At the RS-DDH+SOC level, LaBiAl2O6 (space group Imm2) (uniaxial [100] strain of -3%) shows a calculated band gap of 4.59 eV. According to GGA-PBEsol, Sn5Si2C (space group P3m1) (remark: without LO-TO splitting) has a highest zone-center phonon frequency of 681 cm-1. According to r2SCAN meta-GGA, GaAsSSe3 (space group P1) has a mean electron effective mass of 0.67 m_e. At the LAK level, Au2HgCl2Br2 (space group C2) shows a calculated band gap of 1.75 eV. At the mBJ level, YInCu2O4 (space group R-3m) ((1,1) superlattice) shows a mean electron effective mass of 0.60 m_e. At the GGA-PBEsol level, Cd6S5Se (space group C2/m) shows a volume of 20.1 Å³/atom. According to M06-SX, K2FeGeTe4 (space group I-42m) (uniaxial [001] strain of -1%) has a calculated band gap of 1.05 eV. According to r2SCAN meta-GGA, GdScCu2O2Te2 (space group P4mm) has a volume of 17.9 Å³/atom.